DFT results

Li5Y3 [Amm2]
functional: WC
remark: doubtful: it includes the strain energy of another functional's geometry
mixing energy relative to Li and Y in the P63/mmc structure: 187.5 meV atom⁻¹